Simulation summary

| Compound | Case | Method | Remark | Result |
|---|---|---|---|---|
| CH2N adsorbed on Al/Cu-terminated θ-CuAl2(101) | - | RPBE//rev-vdW-DF2 | the same calculation in rev-vdW-DF2 missed its lab check | ΔE_form with CH₄, NH₃ and H₂ gases as the energy reference 2.04 eV |
| COOH on Cl-precovered Mo(321) (7.2 Cl/nm²) | periodic surface cell of 1.11 square nanometres | optB88-vdW//rev-vdW-DF2 | the same calculation in rev-vdW-DF2 missed its lab check on clean surfaces | ΔE_form with H₂O, CH₄ and H₂ gases as the energy reference 0.93 eV; adsorption energy penalty vs. the clean surface (positive = weaker binding) 0.62 eV |
| germanium vacancy close to the Ge(001)/SiO₂ interface | Ge region, 3.4 Å from interface no. 1, 4 Ge in the site's first coordination shell, ε_F at the Ge valence band top, atoms exchanged with elemental Ge | HISS | one site in one model; a nearby site is lower; a lower state of another sort isn't counted; not converged with the cell's size; not checked against measurements | ΔE_f, charge state 0 3.93 eV |
| Al(CH₃CH(CH₂)CH₃)3F on Al-terminated D0_23 ZrAl₃(110) | - | r2SCAN+rVV10//rev-vdW-DF2 | the same calculation in rev-vdW-DF2 missed its lab check | reaction energy to form it from solid aluminum and gaseous CH₄, HF and H₂ 5.11 eV |
| SiCl on Si-precovered (15.6 nm⁻²), Si-terminated NiSi₂(111) | periodic surface cell of 1.15 square nanometres | rev-vdW-DF2 | this method missed its lab check on clean surfaces; the surface itself rearranges | ΔE_form with SiH₄, HCl and H₂ gases as the energy reference -0.57 eV; adsorption energy penalty vs. the clean surface (positive = weaker binding) 0.29 eV |
| O interstitial near the amorphous La₂O₃/amorphous SiO₂ interface | 3.2 Å into the amorphous La₂O₃ layer from interface #1, charge-+2 geometry bonded to 4 La + 1 O, charge--2 geometry bonded to 4 La, E_F at a-La₂O₃ VBM, against the O₂ molecule | r2SCAN | one site in one model; includes a wider rearrangement of the stack; the defect moves or rebonds away from this site; not converged with the cell's size; not checked against measurements | ΔE_f, charge state +2 -1.96 eV; ΔE_f, charge state +1 -0.74 eV; ΔE_f, charge state 0 -0.25 eV |
| Ir(cyclo[CH2CHCHCHCHCH])(MeCp) adsorbed on Ir(100) | - | rev-vdW-DF2 | this method missed its lab check; a bond is so stretched that an adsorbate may be little more than its pieces; an adsorbate's ring lies on the surface, and has nearly left its metal | reaction energy of formation from solid iridium, gaseous CH₄ and gaseous H₂ 8.37 eV |
| interstitial Zn near the interface of amorphous SiO₂ on amorphous InGaZnO₄ (model 2) | 0.7 Å into the amorphous SiO2 from interface 1, bonded to 4 O at charge +2, bonded to 4 O at charge 0, Fermi level at the VBM of amorphous InGaZnO4, against hcp Zn | r2SCAN | one site in one model; includes a wider rearrangement of the stack; not checked against measurements | ΔE_f, charge state +2 -3.97 eV; ΔE_f, charge state 0 -0.27 eV |
| atomic hydrogen adsorbed on the Si-terminated (112) surface of tetragonal WSi₂ with 12.1 preadsorbed silicon atoms per nm² | periodic surface cell of 1.24 square nanometres | r2SCAN+rVV10//rev-vdW-DF2 | the same calculation in rev-vdW-DF2 missed its lab check on clean surfaces; the surface itself rearranges | formation energy with H₂(g) as the reference state -0.42 eV; adsorption energy penalty vs. the clean surface (positive = weaker binding) 0.27 eV |
| interstitial H near the interface of orthorhombic HfO2(100) on amorphous SiO2 | 0.9 Å into the amorphous SiO2 from interface 1, bonded to 1 O at charge +1, bonded to 1 Si at charge -1, Fermi level at the VBM of orthorhombic HfO2, against H2 molecules | HISS | one site in one model; the H stays a proton, with its electrons on the stack's own atoms; not checked against measurements | ΔE_f, charge state 0 2.10 eV |
| SiH2Cl adsorbed on Si-terminated IrSi(011) (axes b < a < c) precovered with 8.9 Cl per nm² | 1.57 nm² cell | optB88-vdW//rev-vdW-DF2 | the same calculation in rev-vdW-DF2 missed its lab check on clean surfaces; the layer rearranges into a higher form than its reference, and a lower one may exist | ΔE_form with SiH₄, HCl and H₂ gases as the energy reference -1.52 eV; adsorption energy penalty vs. the clean surface (positive = weaker binding) 0.80 eV |
| CH₂OH on Si-terminated HfSi(210) (b < c < a setting) | - | RPBE//rev-vdW-DF2 | the same calculation in rev-vdW-DF2 missed its lab check | ΔE_form with CH₄, H₂O and H₂ gases as the energy reference 1.67 eV |
| H_i near the a-HfO₂/1L-WSe₂ interface | 0.4 Å into the monolayer WSe2 from interface 2, bonded to 1 O at charge +1, bonded to 2 Hf at charge -1, Fermi level at the VBM of monolayer WSe2, against H2 molecules | HISS | one site in one model; its depth differs with its charge; not checked against measurements | ΔE_f, charge state -1 2.31 eV |
| RuO(chd) adsorbed on Ru(10-15) precovered with 11.8 O per nm² | 1.35 nm² cell, chd: 1,3-cyclohexadiene | r2SCAN+rVV10//rev-vdW-DF2 | the same calculation in rev-vdW-DF2 missed its lab check on clean surfaces; the layer rearranges into a higher form than its reference, and a lower one may exist; an adsorbed state may be short-lived; the search may have missed a lower arrangement of the layer | reaction energy to form it from solid ruthenium and gaseous CH₄, H₂O and H₂ 7.53 eV |
| an O vacancy near the interface of HfO2/SiO2 on Si(001) | 0.1 Å into the amorphous SiO2 from interface 3, the second interface of SiO2 with HfO2, at a site bonded to 3 Hf, Fermi level at the VBM of Si, against O2 molecules | HSE06 | one site in one model; not checked against measurements | ΔE_f, charge state +1 5.62 eV; ΔE_f, charge state 0 5.98 eV |
| AlHF adsorbed on Al-terminated Ni2Al3(10-11) | - | r2SCAN+rVV10//rev-vdW-DF2 | the same calculation in rev-vdW-DF2 missed its lab check | formation energy using bulk aluminum and the gas-phase HF molecule as references -2.27 eV |